Simulation summary

MgMnTeO6 (P312), neutral O vacancy, 27-atom cell by sX-LDA (remark: not the ground state) => calculated maximum gap around the Fermi energy 1.403 eV, calculated highest occupied to lowest unoccupied eigenvalue gap 1.403 eV, net spin magnetization integrated over the cell 9 μ_B, highest spin moment of any atom 3.912 μ_B
ZrTi7C4 (Pm), neutral C vacancy (site 1 of 3), 36-atom cell, from the pure elements by PET-MAD-S 1.6 (machine-learned potential) => formation energy 2.95 eV